C15 TaCo$_{2}$ [Fd-3m, cubic] by r²SCAN => density of states within about 0.2 eV of the Fermi energy 0.763 states/eV per atom, DOS spin polarization near E$_{F}$ 22.74 %, maximum atom-resolved spin moment 1.436 μB
Hf5S6Se4 [Cm] by r²SCAN (remark: doubtful) => m$_{e}$* 0.56 m_0